a-SiO2 with 2.1 OSiMe3/nm² and 2.1 OH/nm², surface C atom (bonded to 3 H, and to C of the adsorbate; 0.2 Å above the adsorbate-free surface's top heavy atom) beside reacted MeCHO (turned into C3H7O (with CH3 from the slab, on Si)), coverage 0.69 per nm² | HSE06 ΔSCF on r2SCAN+rVV10 geometries (remark: its lab check passed, but had no case like this; one small patch, and a learned potential made the glass; the surface is metastable, as it has a lower form; other products may be lower) | C 1s binding energy (referenced to the vacuum level of the adsorbate-free surface, calibrated to one measured line): 289.37 eV
fluorinated anatase TiO2(101), with 5.2 terminal F and 5.2 bridging F per nm², C atom (bonded to 3 H and C; C-C 1.48 Å) of intact adsorbed acetylacetone (enol), coverage 0.86 per nm² | r2SCAN ΔSCF on r2SCAN+rVV10 geometries (remark: its lab check passed, but had no case like this; a bond of the surface opens) | C 1s binding energy (referenced to the vacuum level of the adsorbate-free surface, calibrated to one measured line): 292.14 eV
hydroxylated monoclinic HfO2(-111), with 2.3 terminal OH and 2.3 bridging OH per nm², C atom (bonded to 2 H, C and Ru) of intact adsorbed RuCpEt(CO)2, coverage 0.76 per nm² | r2SCAN ΔSCF on r2SCAN+rVV10 geometries (remark: its lab check passed, but had no case like this) | C 1s binding energy (referenced to the vacuum level of the adsorbate-free surface, calibrated to one measured line): 289.17 eV
NH2/NH-terminated β-Si3N4(0001) with 6.0 NH2 nm⁻² and 6.0 NH nm⁻², C atom (in a molecule with no bond to the surface; bonded to 2 H, C and Si) of intact adsorbed Si(nPr)(OMe)3, coverage 0.67 per nm² | r2SCAN ΔSCF on r2SCAN+rVV10 geometries (remark: its lab check passed, but had no case like this) | C 1s binding energy (referenced to the vacuum level of the adsorbate-free surface, calibrated to one measured line): 288.99 eV